DFT results

| formula | case | functional | remark | change in adsorption energy from the clean surface (positive if weaker) [eV] |
|---|---|---|---|---|
| Al(CH₃)₃ adsorbed on Mo(321) with an F precoverage of 10.8 nm⁻² | surface cell area 1.11 nm² | RPBE//rev-vdW-DF2 | the same calculation in rev-vdW-DF2 missed its lab check on clean surfaces; a pose with a barely broken bond is lower; an adsorbed state may be short-lived; it may split as it lands; it binds differently on the clean surface | 1.57 |